Calculated properties

Cu2ZnSn0.75Ge0.25S4 (space group I-4, No. 82), random substitutional alloy; HSE06; Ec(k) − E_VBM at zone-boundary k = (0.5, 0.5, 0): 1.79 eV
Hf6C5 (space group C2/m, No. 12), (010) slab, terminated by a half-occupied layer of Hf2C over Hf2C2; r²SCAN; average surface stress (fxx + fyy)/2 (positive in tension): 0.3 N/m
ordered Mg0.5Zn0.5Se (space group R3m, No. 160), point defect N_Se, 3a site at x = 0, y = 0, z = 0.62, growth conditions giving the lowest defect formation energy; r²SCAN+rVV10 with HSE06 band edges (remark: further charges may be stable); charge-state +1 formation energy (EF at the VB maximum): 3.08 eV; charge-state 0 formation energy (EF at the VB maximum): 2.27 eV; charge-state -1 formation energy (EF at the VB maximum): 2.82 eV
(LaxGd1−x)2O3 (x = 0.375) (space group P-3m1, No. 164), random substitutional alloy; r²SCAN; mean separation between nearest-neighbor lanthanum and oxygen atoms: 2.50 Å; mean separation between nearest-neighbor gadolinium and oxygen atoms: 2.43 Å
LaBi3Se6 (space group P21/m, No. 11), point defect Mg_La, under the most favorable growth conditions for the defect; r²SCAN+rVV10 with HSE06 band edges; defect formation energy at mid-gap: 1.02 eV
rhombohedral LaAlO3 (space group R-3c), Hf on Al's site next to N on O's site; PBE0 (remark: Hf_Al–N_O(+4) has rearranged away from the named sites; Hf_Al–N_O(+4) may not be converged); binding energy (Hf_Al^+1 + N_O^+3 -> (Hf_Al-N_O)^+4, isolated defects minus complex): -0.63 eV
MgGeTe2 (space group R-3m, No. 166), point defect Al_Mg, under the most favorable growth conditions for the defect; r²SCAN+rVV10 with HSE06 band edges (remark: further charges may be stable); charge-state +1 formation energy (EF at the VB maximum): 0.20 eV; charge-state -1 formation energy (EF at the VB maximum): 0.97 eV
BaB2Se4 (space group Cc, No. 9), point defect Nd_Ba; r²SCAN+rVV10 with HSE06 band edges; N_unpaired (excluding 4f, q = +1): 0.00; N_unpaired (excluding 4f, q = 0): 1; N_unpaired (excluding 4f, q = -1): 0.00
Nb7S8 (space group P3m1, No. 156), (10-11) slab, terminated by S over 2 S; r²SCAN; E_vac − EF: 4.33 eV
Zr2PS2 (space group R-3m, No. 166), (0001) slab, terminated by S over Zr; r²SCAN+rVV10; cleavage energy per unit area: 21.6 meV/Å^2; average surface stress (fxx + fyy)/2 (positive in tension): 0.0 N/m
manganese(II) metasilicate (space group C2/c, No. 15), (010) slab, terminated by MnO2 over Mn; r²SCAN+U; unoccupied surface-state position below the conduction band edge: 0.10 eV; average surface stress (fxx + fyy)/2 (positive in tension): 1.7 N/m
ordered CuGaSe1.5S0.5 (space group C2, No. 5), (11-1) slab, terminated by GaSe2 over Cu and, on the other side, terminated by CuGaSeS over Cu; r²SCAN; mean surface excess energy per unit area: 0.44 J m-2; half the trace of the mean surface stress tensor (tensile positive): 0.5 N/m